DFT results

Formula & Space group & System & Functional & Remark & Result \\
\hline
GeS2 & - & sheet & revPBE+D3(BJ) & - & harmonic average of the effective mass of holes over crystal directions 0.708 m0 \\
monoclinic Zn₂As₂O₇ & C2/m & under uniaxial strain of +2% in the [010] direction, other dimensions fixed & DFT (PBE) & - & harmonic average of the effective mass of holes over crystal directions 1.737 m0; elastic strain energy 2.099 meV per atom; uniaxial normal stress (compression negative) 3.064 GPa \\
rhombohedral Ga₅AlN₆ & R3 & [0001] axis strained uniaxially by -0.5% & DFT (PBEsol) & - & harmonic average of the effective mass of holes over crystal directions 0.477 m0; elastic strain energy 0.320 meV per atom; uniaxial normal stress (compression negative) -1.718 GPa \\
HfGe2SiO8 & C2/m & - & DFT-LDA & - & harmonic average of the effective mass of holes over crystal directions 1.621 m0; arithmetic mean of the Voigt and Reuss shear moduli 138.1 GPa; Hill-averaged Young's modulus 351.2 GPa \\
rhombohedral Sc₄InN₅ & R3̄m & - & vdW-DF-cx & - & harmonic average of the effective mass of holes over crystal directions 0.387 m0 \\
monoclinic Sn₂CO₆ & C2 & - & DFT-LDA & doubtful & harmonic average of the effective mass of holes over crystal directions 4.126 m0 \\
ScNbS4 & I-4 & - & DFT (PBEsol) & - & harmonic average of the effective mass of holes over crystal directions 1.966 m0; arithmetic mean of the Voigt and Reuss shear moduli 5.26 GPa; Hill-averaged Young's modulus 13.52 GPa; C11 16.19 GPa; C12 2.86 GPa \\
triclinic Na₄GeO₄ & P1̄ & - & PBE+D3(BJ) & doubtful & harmonic average of the effective mass of holes over crystal directions 6.155 m0 \\
rhombohedral MgCdS₂ & R3̄m & -0.75% biaxial strain parallel to (0001) & DFT-LDA & - & harmonic average of the effective mass of holes over crystal directions 0.700 m0; elastic strain energy 1.016 meV per atom; average of the two in-plane principal stresses (tension taken as positive) -1.192 GPa \\
tetragonal ZrTiO₄ & P4̄m2 & under an applied pressure of 6 GPa & mBJ & doubtful & harmonic average of the effective mass of holes over crystal directions 1.429 m0 \\
monoclinic YAlO₃ & C2/m & - & r2SCAN+rVV10 & - & harmonic average of the effective mass of holes over crystal directions 2.474 m0 \\
MgZn3O4 & P3m1 & -1% biaxial strain in the (0001) plane & DFT (PBEsol) & - & harmonic average of the effective mass of holes over crystal directions 0.631 m0; elastic strain energy 1.685 meV per atom; average of the two in-plane principal stresses (tension taken as positive) -2.154 GPa \\
monoclinic Li₂YBiS₄ & C2/m & - & revPBE & - & harmonic average of the effective mass of holes over crystal directions 0.840 m0; arithmetic mean of the Voigt and Reuss shear moduli 25.84 GPa; Hill-averaged Young's modulus 64.32 GPa; polycrystalline Poisson's ratio ν (Hill average) 0.244; isotropic aggregate VP 4.282 km s⁻¹ \\
CdZnTe2 & R3m & - & DFT-LDA & - & harmonic average of the effective mass of holes over crystal directions 0.161 m0 \\
CdPTe3 & C2/m & - & PBE+D3(BJ) & doubtful & harmonic average of the effective mass of holes over crystal directions 0.411 m0 \\
tetragonal PbCdF₄ & P4/mmm & [110] axis strained uniaxially by -1.5% & PW91 & - & harmonic average of the effective mass of holes over crystal directions 2.369 m0 \\